amorphous-phase In₂O₃, reaction In-O + H2 → In-H + H-O of one molecule with one In-O bond, attack on the In of one InO5 unit, at a 2.05 Å bond selected for a low-lying product, leaving O shared by 3 In at 100° and 141° to that bond by r²SCAN+rVV10 (remark: this method missed its lab check on reaction energies; a learned potential made the glass; other bonds change too; the search is unsure in glasses with a metal; reducing the cations instead may be far more favourable; the attacked bond doesn't fully break) => free energy of reaction (each gas at 1 bar, 25 °C) 0.06 eV, free energy of reaction (each gas at 1 bar, 400 °C) 0.56 eV, free energy of reaction (each gas at 1 bar, 900 °C) 1.24 eV
amorphous-phase LaAlO₃, reaction Al-O + H2S → Al-SH + H-O of one molecule with one Al-O bond, single typical site, bond length 1.72 Å, target Al coordination: 4 O, leaving O coordination: 1 Al and 2 La, angles to the bond at O: 127°, 127° by r²SCAN+rVV10 (remark: this method missed its lab check on reaction energies; a learned potential made the glass; other bonds change too; the search is unsure in glasses with a metal; the molecule falls apart with no barrier; the attacked bond doesn't fully break; includes a lasting rearrangement of the glass) => free energy of reaction (each gas at 1 bar, 25 °C) 1.97 eV, free energy of reaction (each gas at 1 bar, 400 °C) 2.66 eV, free energy of reaction (each gas at 1 bar, 900 °C) 3.53 eV
amorphous MgSiO3, reaction Si-O + HCl → Si-Cl + H-O of one molecule with one Si-O bond, at one 1.55 Å bond picked for a low transition state, with the attacked Si bonded to 4 O, and the leaving O to 1 Si and 1 Mg at an angle of 151° to the bond by r²SCAN+rVV10 (remark: this method missed its lab check on reaction energies; a learned potential made the glass; other bonds change too; the search is unsure in glasses with a metal; the molecule falls apart with no barrier; the attacked bond doesn't fully break) => free energy of reaction (each gas at 1 bar, 25 °C) 0.92 eV, free energy of reaction (each gas at 1 bar, 400 °C) 1.54 eV, free energy of reaction (each gas at 1 bar, 900 °C) 2.34 eV
amorphous-phase InGaZnO₄, reaction In-O + H2 → In-H + H-O of one molecule with one In-O bond, one 2.2 Å bond, chosen for its low-lying saddle point, between the attacked In (bonded to 5 O) and the leaving O (bonded to 2 Zn and 2 In, at 103°, 104° and 105° to the bond) by r²SCAN+rVV10 (remark: this method missed its lab check on reaction energies; a learned potential made the glass; other bonds change too; the search is unsure in glasses with a metal; reducing the cations instead may be far more favourable; includes a lasting rearrangement of the glass) => free energy of reaction (each gas at 1 bar, 25 °C) 0.38 eV, free energy of reaction (each gas at 1 bar, 400 °C) 0.85 eV, free energy of reaction (each gas at 1 bar, 900 °C) 1.48 eV